DFT results

At the MACE-MPA-0+D3(BJ) (machine-learned potential) level, AlInCl6 (C2/c) shows a lowest optical phonon frequency at Γ (imaginary shown as negative) of 51.09 cm⁻¹.

At the BEEF-vdW level, Ag3TlTiS4 (P-43m) shows a lowest optical phonon frequency at Γ (imaginary shown as negative) of 28.20 cm⁻¹.

According to PET-OMat-S (machine-learned potential), Al5Mn6Ge (Cmmm) has a lowest optical phonon frequency at Γ (imaginary shown as negative) of -38.59 cm⁻¹.

According to PET-OMAD-S (machine-learned potential), GeBi2Se2Te2 (R-3m) (remark: doubtful: it relaxed to a cell whose proportions differ from the given one's by over 8%) has a lowest optical phonon frequency at Γ (imaginary shown as negative) of 32.26 cm⁻¹.